DFT results

Formula, Symmetry, Theory, Optical birefringence at λ = 589 nm (provided ħω is below the direct bandgap), Refractive index n at 589 nm (below the direct band gap)
Rb2OTe, P321, "r²SCAN with independent particles and HSE06's gap, at 589 nm", 0.053, 2.06
BaS₂, C2/c, "r²SCAN+rVV10 with independent particles and HSE06's gap, at 589 nm", 0.418, 2.28
YOBr₃, Cmc2₁, "r²SCAN+rVV10 with independent particles and HSE06's gap, at 589 nm", 0.790, 2.20